Relaxed structures from a DFT study of the aqueous cleavage of the Si-Ge bond of Si(GeH3)2(OH)-GeH3 (a cluster model of SiGe) by water (helped by H3PO4); 3 further explicit waters

They can include metastable forms and fragments. Learned potentials proposed many of the starting structures.

The reactants' complex (3 Ge, 21 H, 9 O, 1 P and 1 Si atoms, singlet), relaxed in B3LYP-D4 in a continuum of water:
35
pbc="F F F"
O 1.877 -0.103 -0.394
Si 1.386 1.344 -1.077
Ge 3.32 2.223 -2.177
Ge 0.635 2.882 0.612
Ge -0.318 0.986 -2.734
O -2.613 0.53 0.579
O 0.095 -3.445 -0.301
P -0.63 -2.399 0.6
O -1.671 -1.689 -0.337
O 0.278 -1.409 1.268
O -1.391 -3.313 1.617
O -2.472 -2.017 3.572
O 1.754 -2.371 -1.949
O -1.144 0.277 2.864
H 1.278 -0.538 0.277
H 3.839 1.248 -3.256
H 4.468 2.482 -1.176
H 2.972 3.559 -2.866
H 1.157 4.304 0.309
H 1.175 2.462 1.996
H -0.902 2.963 0.698
H -0.078 -0.346 -3.481
H -0.27 2.125 -3.778
H -1.747 0.955 -2.155
H -2.275 1.262 0.037
H -2.044 -0.798 0.006
H 0.746 -3.048 -0.99
H -0.667 0.963 3.354
H -2.142 0.614 1.444
H -2.079 -1.116 3.469
H -3.428 -1.897 3.455
H -1.849 -2.82 2.389
H 1.292 -2.112 -2.763
H 1.918 -1.52 -1.474
H -0.467 -0.241 2.364

The products' complex (3 Ge, 21 H, 9 O, 1 P and 1 Si atoms, singlet), relaxed in B3LYP-D4 in a continuum of water:
35
pbc="F F F"
O 0.883 0.447 -0.755
Si 0.334 2.001 -0.473
Ge -0.528 2.856 -2.541
Ge 2.145 3.214 0.498
Ge 2.164 -3.603 -1.21
O -0.684 -1.12 -2.181
O 0.875 -1.305 1.166
P -0.519 -1.948 1.482
O -1.487 -1.838 0.351
O -0.221 -3.447 1.898
O -1.021 -1.372 2.837
O -0.87 1.98 0.67
O -0.522 1.09 3.204
O -2.951 0.461 0.068
H 0.352 -0.103 -1.408
H -1.647 1.936 -3.079
H 0.578 2.938 -3.614
H -1.118 4.269 -2.352
H 1.708 4.649 0.857
H 3.327 3.301 -0.487
H 2.633 2.517 1.786
H 2.888 -3.812 0.131
H 0.663 -3.885 -1.03
H 2.739 -4.576 -2.256
H -0.838 -0.366 3.006
H -1.399 -0.595 -2.573
H 0.901 -0.607 0.431
H 2.367 -2.157 -1.688
H -0.632 1.502 2.308
H -1.708 1.473 0.449
H -0.007 -4.033 1.15
H -1.054 -1.472 -1.337
H -1.173 1.528 3.774
H -3.668 0.489 0.719
H -2.511 -0.413 0.199

An intermediate (3 Ge, 21 H, 9 O, 1 P and 1 Si atoms, singlet), relaxed in B3LYP-D4 in a continuum of water:
35
pbc="F F F"
O -0.106 0.03 -1.487
Si 0.824 1.274 -0.883
Ge -0.45 3.295 -0.765
Ge 2.808 1.332 -2.218
Ge -3.296 0.264 -1.021
O 1.265 0.924 0.697
O 0.009 -4.565 0.096
P 0.279 -3.022 0.296
O 0.514 -2.434 -1.133
O 1.654 -3.087 1.037
O -0.808 -2.33 1.046
O -0.475 -0.135 2.303
O 3.191 -0.976 0.832
O -2.615 1.247 2.457
H -1.126 0.098 -1.366
H -1.272 3.503 -2.051
H 0.507 4.496 -0.602
H -1.407 3.278 0.442
H 3.775 2.428 -1.724
H 3.541 -0.026 -2.141
H 2.465 1.614 -3.694
H -4.384 0.709 -2.099
H -3.818 1.291 0.099
H -4.13 -0.976 -0.461
H 2.014 0.282 0.81
H 0.186 0.363 1.716
H -0.877 -4.786 -0.24
H 0.258 -1.455 -1.277
H 2.253 -2.277 0.957
H -0.648 -1.023 1.82
H -1.35 0.406 2.352
H 3.691 -0.958 -0.003
H 3.855 -0.9 1.537
H -3.251 0.859 3.079
H -3.077 1.256 1.589

An intermediate (3 Ge, 21 H, 9 O, 1 P and 1 Si atoms, singlet), relaxed in B3LYP-D4 in a continuum of water:
35
pbc="F F F"
O 0.689 0.852 0.621
Si 0.208 1.056 -1.188
Ge -1.8 2.253 -0.603
Ge 2.21 2.324 -1.619
Ge -0.427 1.068 -3.662
O -3.637 -1.517 -0.013
O -0.941 -0.41 2.024
P -0.808 -1.961 2.018
O -2.267 -2.531 1.96
O -0.035 -2.371 0.718
O -0.127 -2.536 3.224
O 0.212 -0.667 -1.165
O 2.291 -1.884 3.438
O 2.811 -0.608 1.362
H 0.84 1.711 1.045
H -3.016 1.288 -0.631
H -2.136 3.372 -1.617
H -1.8 2.897 0.807
H 2.768 3.094 -0.394
H 3.338 1.366 -2.081
H 2.02 3.354 -2.758
H 0.604 0.439 -4.659
H -1.761 0.344 -4.051
H -0.628 2.509 -4.226
H -3.354 -0.598 -0.166
H 3.013 -1.228 0.644
H -0.243 0.144 1.457
H -2.82 -2.156 1.195
H 2.511 -1.329 2.551
H -0.029 -1.093 -1.999
H 0.046 -1.676 -0.03
H -3.443 -1.976 -0.847
H 2.403 -1.29 4.202
H 1.282 -2.168 3.394
H 2.026 -0.074 1.047
